Calculated properties

Pd5Ag7 (C2/m), (100) surface, 19.3 Å film; PBEsol; density of electronic states g(E) within roughly 0.2 eV on either side of the Fermi level: 0.412 states/eV per atom
GeSiN2O (Cc); r2SCAN; a: 9.125 angstrom; lattice constant b: 5.632 angstrom; c: 4.985 angstrom; angle β between the conventional lattice vectors a and c: 90.76 degrees
Ga2AlAsSe3 (Cm), germanium-on-aluminum substitution (Ge_Al), 1 in 6; r2SCAN; a: 13.07 angstrom; lattice constant b: 3.926 angstrom; c: 6.824 angstrom; mean distance between the dopant and its 4 nearest neighbours: 2.540 angstrom; atomic volume change ΔΩ/Ω0: 0.543 %
Cd3STe2 (P3m1); PET-OMAD-S (machine-learned potential); mean atomic volume: 30.9 A^3/atom
Al4CO4 (Cmc21), Mn substituting for Al (site 3 of 3), 1 in 24; DSH; calculated largest spacing between adjacent energy levels near the Fermi level: 4.116 eV; calculated E_LUMO − E_HOMO: 4.116 eV; total spin magnetic moment of the cell: 4 μ_B; largest on-site spin moment: 3.946 μ_B
YNi2CuGa4 (R-3m), (10-10) surface, 5.8 Å film; r2SCAN; mean nearest-neighbour distance: 2.443 angstrom; film thickness t from the outermost nuclear positions: 5.263 angstrom; shortest interatomic distance d_min: 2.234 angstrom
Ti3Mo5 (C2/m), (010) surface, 11.2 Å film; PBEsol; surface energy σ: 2.60 J m-2
CrPd3Au2 (C2/m), tungsten-on-chromium substitution (W_Cr), 1 in 6; r2SCAN (remark: not the ground state); density of electronic states g(E) within roughly 0.4 eV on either side of the Fermi level: 0.629 states/eV per atom; spin polarization near the Fermi level: 38.84 %; total spin magnetic moment of the cell: 18.76 μ_B; largest on-site spin moment: 3.497 μ_B
LiRhS2 (P-3m1); PBEsol; c44: 32.38 GPa; Poisson's ratio (Hill): 0.269; longitudinal sound speed in the polycrystalline material: 5.252 km s⁻¹; vt (polycrystal): 2.951 km s⁻¹; Debye temperature from elastic wave velocities: 393.8 K
Ca2Pt2Ga (P-1), Li substituting for Ga, 1 in 6; r2SCAN; substitutional energy: 1.11 eV
Th2N2S (P-3m1), (11-20) surface, 4.0 Å film; HSE06; mean nearest-neighbour distance: 2.325 angstrom; film thickness t from the outermost nuclear positions: 1.996 angstrom; shortest interatomic distance d_min: 2.177 angstrom
L12 Fe3Ga, beryllium-on-iron substitution (Be_Fe), 8.33% Be; PBEsol+DMFT; largest long-lived d-shell local moment in the paramagnetic state: 1.698 μ_B; maximum equal-time d-shell moment: 2.280 μ_B